{"formula": "AlGa3Sb4", "sg": "Amm2", "xc": "DFT (LDA)", "calculated min. direct gap [eV]": 0.280}
{"formula": "KRb2CsH4", "sg": "P4/mmm", "xc": "DFT-r2SCAN", "E_form [eV per atom]": -0.25}
{"formula": "La2CaSe4", "sg": "Fd-3m", "case": "lattice fixed to that of SrLa2Se4", "xc": "MN15", "calculated E_g [eV]": 4.30}
{"formula": "ZnAuCsSe2", "sg": "Cmme", "case": "shear strain of +2.25% between the [001] and [100] directions", "xc": "DFT-PBEsol", "remark": "without LO-TO splitting", "highest-frequency Γ mode without LO–TO splitting [cm^-1]": 230}
{"formula": "TaScY", "sg": "I4mm", "xc": "DFT-r2SCAN", "average volume per atom [Å³ per atom]": 24.2}
{"formula": "CdAl2GeN4", "sg": "I-42m", "xc": "DFT-PBEsol", "lowest zone-center optical phonon frequency (negative if imaginary) [cm^-1]": 154.1, "average lattice thermal conductivity at room temperature [W/m·K]": 52.97, "κ_lat ⊥ c at room temperature [W/m·K]": 56.23, "direction-averaged lattice contribution to the thermal conductivity at room temperature with every element isotopically pure [W/m·K]": 57.47}
{"formula": "Al5Ru", "sg": "P-62m", "xc": "DFT-HSE06", "incompressibility [GPa]": 133}
{"formula": "Mg4ZnCdSe6", "sg": "C2/m", "xc": "DFT-PBEsol", "density ρ [g/cm3]": 5.104, "avg. NN distance r_NN [Å]": 2.702, "a [Å]": 20.00, "unit cell dimension b [Å]": 3.861, "c lattice constant [Å]": 6.693, "β angle of the conventional unit cell [°]": 109.4}
{"formula": "ZnCdSe2", "sg": "I-42d", "xc": "SCAN+rVV10", "E_form [eV per atom]": -0.71}
{"formula": "YScCuAg", "sg": "F-43m", "xc": "DFT-r2SCAN", "average volume per atom [Å³ per atom]": 20.5}
{"formula": "CdCu2GeTe4", "sg": "I-42m", "case": "+0.8% [001] uniaxial strain", "xc": "DFT-HSE06", "calculated E_g [eV]": 0.73}
{"formula": "ScAgOSe", "sg": "P4/nmm", "xc": "DFT-HSE06", "E_form [eV per atom]": -1.92}
{"formula": "Sc4Rh4TeS3", "sg": "P-43m", "xc": "PET-OMat-S (machine-learned potential)", "transverse sound velocity v_t of the polycrystalline aggregate [km s⁻¹]": 2.372, "θ_D^el [K]": 301.3}
{"formula": "Al2PtIr", "sg": "Cmmm", "xc": "vdW-DF", "electronic density of states near the Fermi level (within about 0.2 eV) [states/eV per atom]": 0.234, "avg. Fermi velocity v_F [10⁵ m/s]": 9.251}
{"formula": "AuAgCl4", "sg": "C2/c", "case": "+1% equibiaxial strain in (001)", "xc": "HSE06+D3(BJ)", "remark": "without LO-TO splitting", "highest-frequency Γ mode without LO–TO splitting [cm^-1]": 365}
{"formula": "Sn3Ge5", "sg": "Cm", "xc": "DFT-PBEsol", "electronic density of states near the Fermi level (within about 0.4 eV) [states/eV per atom]": 0.110, "alloy formation energy referenced to the P63/mmc phases of germanium and tin [meV per atom]": 43.02}